Within TPSS, a C dopant on an As site (C_{As}) (site 2 of 3) in InGa6As7 (space group R3) (1 of 14 replaced) (remark: doubtful: it includes the strain energy of another functional's geometry) is found to have a substitutional energy of 2.4 eV.
Within mBEEF, a Te dopant on a Sb site (Te_{Sb}) in Ge2SbS3 (space group P-1) (1 of 6 replaced) (remark: doubtful: it includes the strain energy of another functional's geometry) is found to have a substitutional energy of 0.4 eV.
A Lu dopant on a Sc site (Lu_{Sc}) in ScInTe3 (space group Cc) (1 of 6 replaced) was studied in PET-OMat-S (machine-learned potential) (remark: doubtful: it includes the strain energy of another functional's geometry), where its substitutional energy equals -0.3 eV.
Within DFT-r2SCAN, a S dopant on a Te site (S_{Te}) (site 2 of 2) in Ba4SeTe3 (space group Pmmm) (1 of 12 replaced) is found to have a substitutional energy of -0.5 eV.
W substituting for Nb in Nb3Cr3C (space group Fd-3m) (1 in 12) was studied in PET-OMat-S (machine-learned potential), where its substitutional energy equals 0.3 eV.
Br substituting for S (site 3 of 7) in TaW3S7Te (space group P1) (1 in 14) was studied in optB88-vdW (remark: doubtful: it includes the strain energy of another functional's geometry), where its substitutional energy equals 0.2 eV.
Ge substituting for Ir in B2 IrAl (space group Pm-3m) (1 in 16) was studied in BEEF-vdW, where its substitutional energy equals 3.4 eV.
Within MS0, Ca substituting for Sr in SrAg4Zn (space group P3m1) (1 in 9) (remark: doubtful: it includes the strain energy of another functional's geometry) is found to have a substitutional energy of 0.1 eV.